DFT results

A surface Ru atom (bonded to 9 Ru, and to N and Al of the adsorbate; 0.1 Å above the adsorbate-free surface's top heavy atom; one of 3 alike) beside intact adsorbed Al(NMe2)3 on adsorbate-free Ru(0001) (coverage 0.99 per nm²) was studied in r2SCAN on r2SCAN+rVV10 geometries, where its ground-state partial charge on Ru from Bader analysis equals -0.10 e and its atoms-in-molecules (AIM) charge on Ru with the core vacancy present and its charge counted equals -0.33 e.